Task: estimate the PET-OMat-S (machine-learned potential) result for cubic TiTa$_2$Mo in Fm$\bar{3}$m.
Answer: bulk modulus 176 GPa

Task: estimate the HSE06 result for orthorhombic Ag$_2$GeTe$_2$Se in Cmc2$_1$.
Answer: volume per atom 29.6 A^3/atom

Task: estimate the HSE06+D3(BJ) result for SbTeCl in C2/m (on the lattice of SbSeCl) (remark: doubtful: the gap is so narrow that the bands may be crossed or inverted).
Answer: calculated E$_{gap}$ 0.11 eV

Q: What does r2SCAN give for cubic Ca$_2$MnTeO$_6$ in Fm$\bar{3}$m (remark: not the ground state)?
A: The volume per atom is 12.5 A^3/atom.

Q: What does HSE06+D3 give for monoclinic BiSBr in P2$_1$/m (-0.8% isotropic strain within the (100) plane)?
A: The lowest zone-center optical phonon frequency (negative if imaginary) is 39.65 cm-1.

Task: estimate the LDA result for tetragonal K$_2$MgBr$_2$I$_2$ in I4/mmm.
Answer: highest Γ-point phonon frequency of the simulation cell 255.9 cm-1

Q: What does PET-OMat-S (machine-learned potential) give for tetragonal LaAu$_5$Zn in I$\bar{4}$m2?
A: The volume per atom is 20.0 A^3/atom.

Q: What does PBEsol give for inverse Heusler Ti$_2$CoAl?
A: The lowest zone-center optical phonon frequency (negative if imaginary) is 163.4 cm-1.

Q: What does optB88-vdW give for trigonal Ni$_3$Al$_2$Sn in P$\bar{3}$m1 (remark: doubtful: it includes the strain energy of another functional's geometry)?
A: The formation energy per atom is -0.34 eV/atom.

Q: What does HSE06 give for tetragonal AgPt$_2$Ga in I4/mmm (constrained to the MgPt$_2$Ga lattice)?
A: The mean density of states in a window of roughly ±0.2 eV centred on E$_F$ is 0.204 states/eV per atom and the avg. Fermi velocity v$_F$ is 12.32 10⁵ m/s.

Q: What does SOGGA give for tetragonal Cd$_5$SSe$_3$Te in I4mm?
A: The mean density of states in a window of roughly ±0.2 eV centred on E$_F$ is 0.208 states/eV per atom.

Q: What does PBEsol give for Cd5SSe2Te2 in R3m?
A: The volume per atom is 23.6 A^3/atom.